| Formula | System | Method | Remark | Result |
|---|---|---|---|---|
| anatase cell of 16 TiO<sub>2</sub> units with 1 Lu and 1 Ta occupying Ti positions | lowest-energy configuration located, no residual stress, space group Pm, ideal anatase a ≤ b, single domain, 0 K, constant-strain (clamped) conditions | PBEsol | the same calculation in r2SCAN+rVV10 missed its lab check; the cell is polar, so this may be a frozen ferroelectric's response | ⟨ε<sub>s</sub>⟩ 66.8; static dielectric constant along a 65.2; static dielectric constant along b 109; static ε<sub>r</sub> along c 26.6 |
| HfO<sub>2</sub> in the polar orthorhombic (Pca2₁) phase with anion-site C (3.12%) and compensating vacancies on 3.12% of the O sites | Hf<sub>32</sub>C<sub>2</sub>O<sub>60</sub> supercell, zero stress | LDA | - | mean static k value at fixed strain 22.9; κ along the long axis a (static, fixed strain) 20.0; ε<sub>22</sub>(0), electronic plus ionic, at fixed strain 25.1; ε<sub>33</sub>^S (static, polar axis c) 23.6 |
| polar orthorhombic (Pca21) Hf0.5Zr0.5O2 with Tb on 6.25% of the cation sites and compensating vacancies on 1.56% of the O sites | stress-free, one quasi-random Hf15Zr15Tb2O63 cell | HSE06 | - | mean static k value at fixed strain 22.9; κ along the long axis a (static, fixed strain) 19.7; ε<sub>22</sub>(0), electronic plus ionic, at fixed strain 24.1; ε<sub>33</sub>^S (static, polar axis c) 24.8 |
| RP Sr<sub>4</sub>Hf<sub>3</sub>O<sub>10</sub> | single-domain (001) film, -2% epitaxial strain, P21/c phase, parent Ruddlesden-Popper axes a ≤ b, T = 0 K, fixed strain | PBEsol | not checked against measurements; the Ruddlesden-Popper cell can't hold tilts that may lower it | ⟨ε<sub>s</sub>⟩ 27.5; out-of-plane ε(0) 19.8; static dielectric constant along a 31.4; static dielectric constant along b 31.4; static ε<sub>r</sub> along c 19.8 |
| P21/c ZrO<sub>2</sub> with 12.5% of the cations replaced by Sc, charge-balanced by O vacancies at 3.12% site concentration | coherent with the (001) plane of the polar phase at +2% biaxial strain, in its own most stable orientation, one SQS supercell (Zr<sub>28</sub>Sc<sub>4</sub>O<sub>62</sub>) | r²SCAN+rVV10 | not checked against measurements | mean static k value at fixed strain 18.9; static permittivity normal to the film at fixed strain, with its long axis in the film's plane and its twofold axis in the film's plane 20.7; mean high-frequency relative permittivity 4.75; lowest principal static κ at fixed strain 16.4; intermediate principal value of the clamped static dielectric tensor 19.6; largest eigenvalue of the static dielectric tensor at fixed strain 20.8 |
| (La, Sc) co-substituted perovskite BaTiO<sub>3</sub> (4 La on Ba sites and 4 Sc on Ti sites per 8 formula units) | one SQS cell, fully relaxed to zero stress, Cc symmetry, pseudocubic axes with a ≤ b ≤ c, single domain at 0 K, constant strain | r²SCAN+rVV10 with PBEsol's Born charges and ε∞ | this method missed its lab check; the cell is polar, so this may be a frozen ferroelectric's response | ⟨ε<sub>s</sub>⟩ 49.4; static dielectric constant along a 50.9; static dielectric constant along b 50.9; static ε<sub>r</sub> along c 46.3 |
| tetragonal polymorph of ZrO<sub>2</sub> (P42/nmc) with 6.25% of its cation sites taken by Ca and 6.25% by Mo | stress-free, Zr<sub>28</sub>Ca<sub>2</sub>Mo<sub>2</sub>O<sub>64</sub> SQS supercell, one configuration | PBEsol | the same calculation in r2SCAN+rVV10 missed its lab check; the tetragonal cell is distorted, and is tetragonal only on average | mean static k value at fixed strain 39.9; lowest principal static κ at fixed strain 25.1; intermediate principal value of the clamped static dielectric tensor 44.8; largest eigenvalue of the static dielectric tensor at fixed strain 49.9 |
| (Ca, Hf) co-substituted perovskite SrTiO<sub>3</sub> (4 Ca on Sr sites and 4 Hf on Ti sites per 8 formula units) | single-domain crystal at 0 K modeled by one zero-stress SQS, strain held fixed, space group P1, pseudocubic lattice constants a ≤ b ≤ c | r²SCAN+rVV10 with PBEsol's Born charges and ε∞ | this method missed its lab check; the perovskite cell's tilts and polarity may come from its cation order; the cell is polar, so this may be a frozen ferroelectric's response; omits the quantum motion that keeps real SrTiO3 non-polar | ⟨ε<sub>s</sub>⟩ 64.3; static dielectric constant along a 91.7; static dielectric constant along b 51.0; static ε<sub>r</sub> along c 50.2 |
| periodic anatase TiO<sub>2</sub>/SiO<sub>2</sub> (100) heterostructure | 2 and 1 cation planes in turn, stress-free, space group P1, the ideal anatase cell's axes, single domain at 0 K and fixed strain | r²SCAN+rVV10 with PBEsol's Born charges and ε∞ | this method missed its lab check | ⟨ε<sub>s</sub>⟩ 27.2; static k value (out of plane) 27.0; static dielectric constant along a 27.0; static dielectric constant along b 33.6; static ε<sub>r</sub> along c 21.1 |
| rutile TiO<sub>2</sub> with 1 Ti replaced by La and 1 interstitial lithium in a supercell of 16 formula units | lowest-energy ordering found, stress-free lattice, symmetry P1, ideal rutile axes chosen so that a ≤ b, single domain, mechanically clamped response at 0 K | LDA | the same calculation in r2SCAN+rVV10 missed its lab check; the rutile cell is partly reconstructed; the rutile cell can't hold a distortion that may lower it; undoped rutile TiO2 comes out much too soft | ⟨ε<sub>s</sub>⟩ 129; static dielectric constant along a 96.9; static dielectric constant along b 93.7; static ε<sub>r</sub> along c 196 |
| Lu-doped polar orthorhombic HfO<sub>2</sub> (Pca2₁) with Lu on 6.25% of cation sites and charge-compensating vacancies on 1.56% of O sites | (001) film, -2% biaxial strain, one Hf<sub>30</sub>Lu<sub>2</sub>O<sub>63</sub> SQS | r2SCAN | not checked against measurements | mean static k value at fixed strain 19.9; out-of-plane static relative permittivity of the film, strain-clamped 21.4; mean high-frequency relative permittivity 4.67; κ along the long axis a (static, fixed strain) 17.6; ε<sub>22</sub>(0), electronic plus ionic, at fixed strain 20.6; ε<sub>33</sub>^S (static, polar axis c) 21.4 |
| tetragonal (P42/nmc) phase of HfO<sub>2</sub> doped with Tb on 6.25% of cation sites, with 1.56% of the O sites vacant for charge compensation | stress-free, Hf<sub>30</sub>Tb<sub>2</sub>O<sub>63</sub> SQS supercell, one configuration | r2SCAN | the same calculation in r2SCAN+rVV10 missed its lab check; the tetragonal cell is distorted, and is tetragonal only on average; functionals disagree widely; the atoms moved further after the cell was relaxed, which leaves some stress | mean static k value at fixed strain 44.0; lowest principal static κ at fixed strain 19.8; intermediate principal value of the clamped static dielectric tensor 40.3; largest eigenvalue of the static dielectric tensor at fixed strain 71.8 |
| tetragonal (P42/nmc) phase of Hf<sub>0.5</sub>Zr<sub>0.5</sub>O<sub>2</sub> doped with Pr on 12.5% of cation sites, with 3.12% of the O sites vacant for charge compensation | stress-free, Hf<sub>14</sub>Zr<sub>14</sub>Pr<sub>4</sub>O<sub>62</sub> SQS supercell, one configuration | HSE06 | the same calculation in r2SCAN+rVV10 missed its lab check | mean static k value at fixed strain 49.2; lowest principal static κ at fixed strain 25.8; intermediate principal value of the clamped static dielectric tensor 42.2; largest eigenvalue of the static dielectric tensor at fixed strain 79.6 |
| 16-formula-unit rock-salt MgO supercell with 1 Ge_Mg and 1 V_Mg | minimum-energy arrangement found, unstressed, SG I4/mmm, axes of the pseudocubic cell labeled a ≤ b ≤ c, single domain, T = 0 K, fixed strain | r²SCAN+rVV10 with PBEsol's Born charges and ε∞ | this method missed its lab check; r2SCAN+rVV10 misses the rise in permittivity seen in real (Be,Mg)O films | ⟨ε<sub>s</sub>⟩ 10.2; static dielectric constant along a 10.7; static dielectric constant along b 10.7; static ε<sub>r</sub> along c 9.11 |
| P21/c Hf<sub>0.25</sub>Zr<sub>0.75</sub>O<sub>2</sub> with 6.25% of the cations replaced by La, charge-balanced by O vacancies at 1.56% site concentration | stress-free, Zr<sub>23</sub>Hf<sub>7</sub>La<sub>2</sub>O<sub>63</sub> SQS supercell, one configuration | r²SCAN+rVV10 | - | mean static k value at fixed strain 20.0; lowest principal static κ at fixed strain 16.6; intermediate principal value of the clamped static dielectric tensor 21.1; largest eigenvalue of the static dielectric tensor at fixed strain 22.3 |
| Al/Ta co-substituted Pca2₁ Hf<sub>0.5</sub>Zr<sub>0.5</sub>O<sub>2</sub> (Al on 6.25% of cation sites, Ta on 6.25% of cation sites) | (001) film, 0% biaxial strain, one Hf<sub>14</sub>Zr<sub>14</sub>Al<sub>2</sub>Ta<sub>2</sub>O<sub>64</sub> SQS | LDA | not checked against measurements | mean static k value at fixed strain 23.1; out-of-plane static relative permittivity of the film, strain-clamped 24.2; mean high-frequency relative permittivity 5.30; κ along the long axis a (static, fixed strain) 19.7; ε<sub>22</sub>(0), electronic plus ionic, at fixed strain 25.3; ε<sub>33</sub>^S (static, polar axis c) 24.2 |